Simulation summary

DFT-PBEsol gives the perovskite compound SrTiO<sub>3</sub> ((001)-oriented film under -2% biaxial strain, space group I4cm) (remark: not checked against measurements) a deformation energy vs. the unstressed lattice of 31.7 meV per formula unit and an average in-plane normal stress (positive in tension) of -5.1 GPa.